## a-In–Ga–Zn–O with cation ratio In:Ga:Zn = 4:2:3, O atom (neighbours Ga at 1.90 Å (which has 4 O), Ga at 1.99 Å (4 O), In at 2.19 Å (5 O), In at 2.54 Å (5 O); 2.11 Å from the defect) at an O vacancy (charge +2; the missing O was bonded to 3 In; nearest metals In at 2.3 Å, In at 2.4 Å, In at 2.7 Å, Ga at 3.0 Å and Zn at 3.1 Å)
r2SCAN ΔSCF results
remark: not checked against measurements; a learned potential made the glass; includes a lasting rearrangement of the glass; without the cell's charged background, about 0.2 eV higher per unit of positive charge
O 1s core-level binding energy shift relative to the O average in the defect-free film: 0.66 eV

## a shorted capacitor of wurtzite Al0.67Sc0.33N (0001) between Ti-ended TiN(111) electrodes, 8 cation planes thick, ordered alloy with zigzag chains of the rarer cation, rock-salt TiN strained to fit the film, abrupt single-domain model, with 1/3 N removed for each outermost cation at its top interface, polarized away from the top interface, planes counted from the interface that the polarization points away from
r2SCAN+rVV10 results
remark: not checked against measurements; the electrode is strained by up to 5.6%
out-of-plane component of the cation–anion relative polar displacement for cation layer 8: 0.57 angstrom

## gaseous Si2H5Cl, name: chlorodisilane
B2GP-PLYP-D3(BJ)//ωB97X-D3(BJ) results
vertical ionization energy: 10.35 eV
AIE: 9.45 eV
adiabatic electron affinity (EA_a): 0.07 eV

## a-In–Ga–Zn–O with cation ratio In:Ga:Zn = 1:1:2, In atom (bonded to 5 O; 3.79 Å from the defect) at interstitial H (charge +1; as a hydroxyl; nearest metals In at 2.5 Å, In at 2.6 Å, Zn at 2.7 Å, In at 2.8 Å and Zn at 2.8 Å)
LAK on r2SCAN geometries results
remark: such values missed their lab check, which had only other elements; a learned potential made the glass
¹¹⁵In NQCC (C_Q): 98 MHz

## ZnTe (F-43m), Br on Te's site at the intrinsic stacking fault on (111), charge +1
HSE06 on r2SCAN geometries results
remark: not checked against measurements
dopant segregation energy at the site closest to the fault plane, taken from the side of the polar fault with the lower dopant energy, negative values meaning segregation is favored: -0.005 eV

## CHF3 adsorbed on α-quartz SiO2(0001) with 9.7 geminal silanols per nm², coverage 0.70 per nm², intact
r2SCAN+rVV10 results
adsorbate net charge from Bader analysis: -0.01 e
vacuum level shift ΔE_vac due to adsorption: -0.01 eV

## the reaction SiF3CH3* → SiF2CH3* + F* on CsCl-type RuSi(110)
non-spin-polarized r2SCAN+rVV10//rev-vdW-DF2 in VASP results
remark: the same calculation in rev-vdW-DF2 missed its lab check; these minima needn't be the lowest
forward activation energy from the local minimum immediately preceding the transition state: 1.162 eV
intrinsic reverse barrier from the local minimum adjoining the transition state on the product side: 0.243 eV

## fluorinated α-Al2O3(0001), with 15.3 F per nm², reaction Al(DME)* + 3 F* → Al vacancy + AlF3(DME)(g) (DME = 1,2-dimethoxyethane) at a top Al atom (originally bonded to 3 O and 3 F), 1.37 nm² cell
HSE06-D3(BJ)//r2SCAN+rVV10 results
remark: not checked against measurements; a state may be metastable
E_des(etch product): 2.68 eV